Relaxed structures from a DFT study of As on Al's site at the As core of the perfect 60° dislocation in AlAs (F-43m)

They can include metastable forms and reference structures, such as a clean host or a free molecule. Learned potentials proposed many of the starting structures, and made any amorphous part.

The defect in the dipole's cell (Al287As289, charge +2), relaxed in r2SCAN:
576
Lattice="18.933 -19.7561 -0.9002 22.6942 19.7561 0.4501 0 0 16.0645" pbc="T T T"
As 24.823 -0.435 -0.273
As 23.025 -3.706 -0.02
Al 18.34 -2.872 -0.025
Al 25.337 -2.868 -0.016
As 20.885 -6.99 0.147
Al 23.195 -6.171 0.119
As 16.085 -3.726 0.069
As 30.359 -3.43 0.147
As 20.661 -16.872 0.213
Al 23.027 -16.031 0.205
As 23.2 -13.565 0.231
Al 25.554 -12.766 0.238
As 25.619 -10.278 0.213
Al 20.94 -9.455 0.213
Al 27.962 -9.445 0.246
As 27.975 -6.925 0.176
Al 16.261 -6.188 0.227
Al 30.312 -5.996 0.237
Al 16.135 -16.054 0.273
As 16.289 -13.597 0.332
Al 18.591 -12.749 0.266
As 18.635 -10.288 0.266
Al 14.067 -9.489 0.396
As 14.004 -7.053 0.405
Al 11.624 -3.028 0.401
Al 32.902 -2.764 0.448
As 11.124 -0.644 0.353
As 11.781 -10.303 0.518
Al 9.458 -6.389 0.624
As 40.477 -0.437 0.614
Al 35.972 0.433 0.648
As 7.14 -7.063 0.734
As 9.455 -3.999 0.748
As 33.579 -0.366 0.708
As 36.523 2.854 0.788
Al 5.154 -2.851 0.886
Al 34.489 7.039 0.907
Al 32.189 3.945 0.954
As 32.171 6.346 1.009
As 5.721 -0.429 1.088
Al 1.213 0.45 1.054
Al 8.124 0.358 1.075
As 8.824 2.758 1.131
As 29.926 3.115 1.068
Al 29.844 10.279 1.111
Al 11.303 3.437 1.191
As 11.336 5.984 1.241
Al 27.584 7.08 1.178
As 13.673 9.447 1.24
As 27.543 9.503 1.203
As 25.33 6.187 1.298
Al 13.666 6.931 1.291
As 20.683 9.448 1.329
Al 16.022 10.275 1.307
Al 22.992 10.291 1.3
As 23.046 12.749 1.333
As 16.089 12.76 1.311
Al 25.351 13.606 1.29
As 16.261 2.847 1.413
Al 18.583 3.696 1.449
Al 25.465 3.743 1.356
As 18.414 6.155 1.365
Al 20.729 6.988 1.356
Al 18.45 13.567 1.352
As 18.656 16.032 1.413
As 25.531 16.062 1.375
Al 21.031 16.885 1.418
As 14.422 -0.54 1.497
As 23.221 2.859 1.455
Al 16.704 0.418 1.643
As 21.362 -0.439 1.708
As 28.267 -0.369 1.724
Al 23.63 0.423 1.696
As 19.525 -3.714 2
As 26.624 -3.657 2.034
Al 21.809 -2.878 1.96
Al 30.257 0.918 2
As 24.404 -6.976 2.141
Al 19.711 -6.174 2.149
Al 14.929 -2.963 2.089
Al 28.97 -2.766 2.087
Al 19.546 -16.033 2.229
Al 22.048 -12.739 2.24
As 22.107 -10.271 2.223
Al 24.435 -9.454 2.212
As 17.427 -7.011 2.226
Al 26.733 -6.138 2.162
As 17.218 -16.902 2.268
As 19.723 -13.573 2.267
As 29.125 -10.333 2.27
Al 17.492 -9.467 2.279
As 31.484 -6.895 2.272
Al 15.191 -12.745 2.354
As 15.205 -10.303 2.386
Al 12.856 -6.273 2.431
Al 33.866 -6.14 2.414
As 12.728 -3.834 2.413
Al 10.631 -9.541 2.548
As 34.035 -3.658 2.464
Al 36.472 -2.868 2.526
As 10.6 -7.132 2.612
As 37.028 -0.443 2.646
Al 39.401 0.423 2.631
Al 6.053 -6.219 2.764
Al 8.45 -3.112 2.786
Al 32.658 0.694 2.755
Al 35.519 3.782 2.815
As 6.139 -3.779 2.869
As 33.227 3.063 2.935
As 35.592 6.21 2.895
Al 31.033 7.106 3.038
As 9.013 -0.716 3.104
As 2.287 -0.408 3.06
Al 4.653 0.454 3.086
As 5.233 2.878 3.114
Al 7.652 3.648 3.137
Al 28.779 3.906 3.105
As 30.997 9.516 3.1
As 7.779 6.129 3.154
As 28.741 6.315 3.168
Al 10.15 6.9 3.217
Al 12.509 10.331 3.229
Al 26.415 10.316 3.227
As 12.699 2.736 3.303
As 14.88 6.122 3.325
Al 24.181 7.013 3.311
As 17.192 9.442 3.323
As 24.129 9.463 3.3
Al 19.527 10.27 3.338
As 26.444 12.756 3.282
Al 21.922 13.58 3.35
As 26.611 2.905 3.367
Al 15.073 3.652 3.405
As 21.896 6.163 3.368
Al 17.225 6.969 3.362
As 19.592 12.736 3.357
As 22.128 16.04 3.418
Al 24.463 16.915 3.395
As 13.187 0.252 3.482
As 19.777 2.863 3.482
Al 22.063 3.709 3.451
As 17.901 -0.443 3.675
As 24.824 -0.435 3.744
Al 20.179 0.422 3.68
Al 27.052 0.493 3.688
As 23.028 -3.707 3.997
Al 18.36 -2.881 3.991
Al 25.339 -2.867 4
Al 23.197 -6.172 4.135
As 16.117 -3.761 4.093
As 20.661 -16.871 4.23
Al 23.027 -16.031 4.226
As 23.199 -13.565 4.248
As 25.619 -10.277 4.229
Al 20.941 -9.457 4.23
As 20.887 -6.992 4.164
As 27.975 -6.925 4.191
Al 16.276 -6.218 4.242
As 30.359 -3.43 4.163
Al 16.134 -16.054 4.289
As 16.289 -13.597 4.348
Al 25.554 -12.766 4.258
Al 18.591 -12.75 4.282
As 18.635 -10.29 4.282
Al 27.963 -9.445 4.261
Al 30.312 -5.996 4.252
Al 14.069 -9.497 4.408
As 14.011 -7.062 4.416
As 11.095 -0.603 4.433
As 11.781 -10.304 4.535
Al 11.624 -3.06 4.453
Al 32.902 -2.764 4.464
Al 9.462 -6.383 4.645
As 40.477 -0.437 4.632
As 33.578 -0.366 4.724
Al 35.971 0.434 4.665
As 7.142 -7.056 4.752
As 9.438 -3.985 4.772
As 36.522 2.854 4.804
Al 5.158 -2.856 4.901
Al 34.489 7.037 4.923
Al 32.189 3.945 4.97
As 32.171 6.346 5.025
As 5.727 -0.431 5.092
Al 8.118 0.366 5.093
Al 1.214 0.45 5.075
As 8.829 2.763 5.149
As 29.926 3.115 5.085
Al 29.847 10.283 5.128
As 11.335 5.991 5.232
Al 27.585 7.082 5.194
As 27.545 9.506 5.22
Al 11.315 3.449 5.31
As 25.331 6.189 5.314
Al 13.667 6.934 5.317
As 13.674 9.449 5.255
As 20.686 9.452 5.345
Al 16.023 10.276 5.325
Al 22.994 10.293 5.316
As 16.089 12.761 5.327
As 23.047 12.751 5.348
Al 25.352 13.607 5.306
Al 25.466 3.744 5.373
As 18.419 6.163 5.384
Al 20.733 6.993 5.373
Al 18.45 13.568 5.368
As 18.656 16.033 5.429
As 25.533 16.063 5.388
Al 21.032 16.885 5.436
As 16.275 2.865 5.458
As 23.222 2.859 5.473
Al 18.595 3.707 5.473
As 14.441 -0.487 5.607
Al 16.727 0.438 5.628
As 21.363 -0.439 5.727
As 28.267 -0.369 5.742
Al 23.631 0.424 5.714
As 19.529 -3.716 6.021
Al 21.812 -2.878 5.978
Al 30.257 0.918 6.019
As 26.625 -3.657 6.051
Al 14.929 -2.989 6.073
Al 28.97 -2.766 6.104
Al 19.546 -16.033 6.246
As 22.107 -10.271 6.241
Al 24.436 -9.454 6.229
As 24.405 -6.976 6.158
Al 19.714 -6.177 6.166
Al 26.733 -6.138 6.178
As 17.218 -16.902 6.285
As 19.723 -13.573 6.284
Al 22.048 -12.739 6.258
As 29.127 -10.332 6.282
Al 17.494 -9.472 6.298
As 17.431 -7.018 6.25
As 31.484 -6.892 6.287
Al 15.191 -12.745 6.37
As 15.206 -10.304 6.402
Al 12.865 -6.287 6.444
Al 33.867 -6.138 6.43
As 12.737 -3.854 6.442
As 34.035 -3.657 6.48
Al 36.472 -2.868 6.542
Al 10.63 -9.539 6.564
As 10.601 -7.13 6.63
Al 39.402 0.423 6.649
As 37.028 -0.443 6.662
Al 6.047 -6.223 6.783
Al 8.43 -3.116 6.825
Al 32.658 0.694 6.772
Al 35.519 3.782 6.831
As 6.124 -3.785 6.89
As 35.592 6.21 6.911
As 33.227 3.063 6.951
As 9.015 -0.738 7.088
As 2.302 -0.408 7.074
Al 4.676 0.447 7.113
As 5.235 2.876 7.13
Al 28.779 3.906 7.121
Al 31.033 7.106 7.054
As 30.997 9.516 7.116
Al 7.655 3.642 7.164
As 7.783 6.127 7.17
As 28.741 6.315 7.185
Al 10.156 6.899 7.233
Al 12.51 10.334 7.245
Al 26.413 10.314 7.244
As 12.663 2.765 7.318
As 14.89 6.141 7.344
Al 24.18 7.011 7.327
As 17.197 9.451 7.34
As 24.128 9.461 7.316
As 26.439 12.753 7.298
As 26.611 2.905 7.384
Al 15.005 3.667 7.425
As 21.895 6.162 7.385
Al 17.226 6.979 7.382
Al 19.53 10.275 7.355
As 19.595 12.741 7.373
Al 21.925 13.582 7.366
As 22.133 16.042 7.433
Al 24.469 16.917 7.413
Al 13.085 0.327 7.495
As 19.775 2.862 7.503
Al 22.06 3.707 7.47
As 17.875 -0.442 7.691
Al 20.16 0.417 7.692
Al 27.051 0.493 7.705
As 24.824 -0.435 7.761
As 23.028 -3.706 8.016
Al 18.344 -2.879 8.002
Al 25.339 -2.868 8.018
As 16.101 -3.753 8.109
As 20.662 -16.872 8.246
Al 23.029 -16.034 8.242
As 25.62 -10.278 8.245
Al 20.941 -9.456 8.248
As 20.887 -6.991 8.183
As 27.975 -6.924 8.207
Al 23.197 -6.171 8.152
As 30.359 -3.429 8.179
Al 16.134 -16.054 8.305
As 23.202 -13.566 8.264
Al 18.592 -12.751 8.3
Al 25.558 -12.768 8.274
As 18.636 -10.291 8.302
Al 27.963 -9.444 8.276
Al 16.272 -6.208 8.257
Al 30.313 -5.994 8.268
As 16.289 -13.597 8.365
Al 14.069 -9.498 8.425
As 14.012 -7.065 8.435
As 11.104 -0.646 8.385
Al 11.617 -3.026 8.471
Al 32.902 -2.763 8.48
As 11.78 -10.304 8.551
As 40.482 -0.436 8.647
Al 9.454 -6.383 8.665
As 33.579 -0.366 8.74
Al 35.972 0.434 8.681
As 7.137 -7.062 8.769
As 9.443 -3.994 8.792
As 36.522 2.854 8.82
Al 5.16 -2.844 8.925
Al 34.488 7.038 8.939
Al 32.189 3.944 8.986
As 32.17 6.345 9.041
As 5.762 -0.43 9.113
Al 8.195 0.349 9.107
Al 1.222 0.448 9.089
As 29.926 3.114 9.101
Al 29.843 10.279 9.145
As 8.852 2.764 9.161
Al 27.584 7.08 9.211
As 27.542 9.503 9.236
Al 11.341 3.49 9.293
As 11.331 6.023 9.262
As 25.33 6.187 9.331
Al 13.664 6.947 9.331
As 13.676 9.46 9.272
Al 16.025 10.282 9.341
Al 22.993 10.292 9.333
As 16.092 12.766 9.343
Al 25.352 13.608 9.323
Al 25.464 3.742 9.39
As 18.416 6.159 9.399
Al 20.729 6.99 9.39
As 20.685 9.451 9.362
As 23.048 12.751 9.365
Al 18.453 13.571 9.385
As 18.659 16.035 9.445
As 25.536 16.064 9.406
As 14.421 -0.524 9.537
As 16.254 2.853 9.46
As 23.22 2.859 9.49
Al 18.57 3.698 9.487
Al 21.035 16.886 9.451
As 21.354 -0.438 9.741
Al 16.664 0.408 9.657
Al 23.624 0.422 9.728
As 28.266 -0.369 9.759
As 19.521 -3.712 10.035
Al 21.804 -2.876 9.993
Al 30.255 0.918 10.035
As 26.624 -3.658 10.069
Al 14.915 -2.922 10.088
Al 28.969 -2.766 10.12
Al 24.437 -9.454 10.245
As 24.404 -6.976 10.176
Al 19.709 -6.171 10.182
Al 26.733 -6.14 10.195
As 17.218 -16.901 10.301
Al 19.547 -16.033 10.262
As 19.724 -13.573 10.302
Al 22.05 -12.739 10.273
As 22.107 -10.271 10.258
As 29.124 -10.319 10.303
Al 17.492 -9.467 10.314
As 17.427 -7.014 10.265
As 31.485 -6.888 10.304
Al 15.191 -12.746 10.386
As 15.206 -10.305 10.419
Al 33.868 -6.136 10.446
Al 12.861 -6.277 10.458
As 12.74 -3.853 10.45
As 34.036 -3.656 10.496
Al 10.629 -9.539 10.58
As 10.601 -7.133 10.645
Al 36.474 -2.867 10.558
As 37.03 -0.442 10.678
Al 39.404 0.423 10.663
Al 6.048 -6.219 10.8
Al 8.438 -3.102 10.84
Al 32.658 0.693 10.788
Al 35.519 3.781 10.847
As 6.131 -3.782 10.908
As 35.591 6.209 10.927
As 33.227 3.062 10.967
As 9.015 -0.726 11.142
As 2.307 -0.409 11.089
Al 4.684 0.443 11.119
As 5.239 2.873 11.145
Al 28.778 3.905 11.137
Al 31.032 7.105 11.071
As 30.996 9.514 11.132
Al 7.663 3.634 11.167
As 7.785 6.124 11.185
As 28.74 6.313 11.201
Al 10.152 6.918 11.249
As 12.663 2.742 11.312
Al 24.179 7.011 11.344
As 24.128 9.461 11.333
Al 12.51 10.339 11.262
Al 26.413 10.315 11.26
As 26.44 12.754 11.315
Al 13.123 0.282 11.447
As 26.61 2.904 11.4
Al 14.991 3.66 11.425
As 14.888 6.139 11.355
As 21.894 6.162 11.401
Al 17.222 6.977 11.395
As 17.197 9.451 11.355
Al 19.529 10.275 11.37
As 19.595 12.74 11.389
Al 21.925 13.582 11.382
As 22.133 16.041 11.45
Al 24.469 16.917 11.428
As 19.77 2.863 11.514
Al 22.055 3.708 11.484
As 17.881 -0.436 11.706
Al 20.156 0.419 11.712
Al 27.047 0.492 11.721
As 24.818 -0.435 11.777
As 23.022 -3.705 12.031
Al 18.335 -2.87 12.018
Al 25.335 -2.868 12.033
As 16.094 -3.745 12.113
As 20.883 -6.989 12.198
As 27.975 -6.925 12.227
Al 23.194 -6.17 12.169
As 30.359 -3.429 12.196
As 20.663 -16.873 12.261
Al 16.134 -16.052 12.322
Al 23.03 -16.034 12.253
As 23.202 -13.567 12.279
Al 25.558 -12.769 12.286
Al 18.59 -12.747 12.316
As 18.633 -10.286 12.319
As 25.621 -10.279 12.262
Al 20.939 -9.454 12.263
Al 27.963 -9.444 12.297
Al 16.266 -6.194 12.27
Al 30.313 -5.995 12.286
As 16.288 -13.595 12.382
Al 14.069 -9.496 12.44
As 14.011 -7.065 12.447
As 11.128 -0.633 12.397
Al 11.62 -3.016 12.472
Al 32.902 -2.763 12.497
As 11.781 -10.306 12.566
Al 9.456 -6.379 12.677
As 40.482 -0.436 12.662
Al 35.972 0.434 12.697
As 7.139 -7.062 12.784
As 9.448 -3.99 12.806
As 33.579 -0.365 12.756
As 36.522 2.855 12.836
Al 5.159 -2.845 12.938
Al 32.189 3.944 13.002
Al 34.488 7.037 12.954
As 5.749 -0.429 13.136
Al 8.176 0.349 13.137
Al 1.221 0.448 13.101
As 29.926 3.114 13.117
As 32.17 6.344 13.057
As 8.847 2.762 13.177
Al 27.583 7.08 13.226
Al 29.843 10.28 13.16
Al 11.335 3.487 13.27
As 11.329 6.021 13.271
As 25.329 6.187 13.346
Al 13.663 6.944 13.34
As 13.675 9.458 13.288
As 27.542 9.503 13.252
Al 22.992 10.292 13.349
Al 25.352 13.608 13.339
Al 25.463 3.742 13.405
As 18.415 6.158 13.413
Al 20.728 6.989 13.405
As 20.684 9.45 13.378
Al 16.024 10.28 13.356
As 16.091 12.765 13.359
As 23.047 12.75 13.381
Al 18.452 13.57 13.4
As 25.535 16.064 13.423
As 16.251 2.852 13.467
As 23.219 2.858 13.504
Al 18.567 3.697 13.498
As 18.658 16.034 13.461
Al 21.034 16.885 13.467
As 14.421 -0.526 13.568
Al 16.662 0.408 13.666
Al 23.621 0.422 13.747
As 21.351 -0.437 13.76
As 28.266 -0.37 13.773
Al 21.801 -2.876 14.01
Al 30.256 0.917 14.05
As 19.516 -3.709 14.051
As 26.623 -3.657 14.083
Al 14.914 -2.918 14.094
Al 28.969 -2.766 14.136
As 24.404 -6.976 14.19
Al 19.706 -6.168 14.199
Al 26.732 -6.138 14.211
As 17.219 -16.902 14.317
Al 19.547 -16.034 14.276
As 19.724 -13.573 14.316
Al 22.049 -12.739 14.287
As 22.107 -10.271 14.272
As 29.127 -10.334 14.324
Al 17.488 -9.459 14.332
Al 24.435 -9.454 14.26
As 17.42 -7.002 14.283
As 31.484 -6.893 14.321
Al 15.19 -12.742 14.404
As 15.203 -10.299 14.437
Al 12.861 -6.28 14.469
Al 33.867 -6.139 14.462
As 12.744 -3.858 14.453
As 34.035 -3.658 14.512
Al 10.629 -9.542 14.594
Al 36.472 -2.868 14.574
As 10.602 -7.136 14.657
As 37.029 -0.443 14.694
Al 39.403 0.423 14.678
Al 6.048 -6.221 14.813
Al 8.438 -3.107 14.85
Al 32.658 0.694 14.804
As 6.13 -3.783 14.923
Al 35.519 3.782 14.863
As 35.592 6.21 14.944
As 33.227 3.063 14.984
As 2.295 -0.409 15.108
Al 4.666 0.447 15.13
Al 31.032 7.104 15.086
As 30.996 9.513 15.147
As 9.007 -0.728 15.176
As 5.234 2.875 15.161
Al 7.655 3.641 15.171
Al 28.779 3.905 15.152
As 7.782 6.125 15.203
As 28.74 6.313 15.217
As 12.656 2.757 15.307
Al 10.155 6.896 15.265
As 24.127 9.461 15.349
Al 12.51 10.332 15.278
Al 26.413 10.314 15.276
As 26.44 12.753 15.331
Al 13.048 0.309 15.387
As 26.61 2.904 15.415
Al 14.997 3.658 15.43
As 14.887 6.134 15.369
As 21.893 6.16 15.416
Al 17.223 6.974 15.408
Al 24.179 7.011 15.359
As 17.195 9.448 15.371
Al 19.528 10.273 15.386
As 19.594 12.739 15.405
Al 21.924 13.581 15.398
Al 24.466 16.916 15.444
As 19.772 2.861 15.526
Al 22.057 3.706 15.499
As 22.13 16.04 15.466
As 17.868 -0.441 15.725
Al 20.154 0.418 15.733
Al 27.05 0.492 15.736
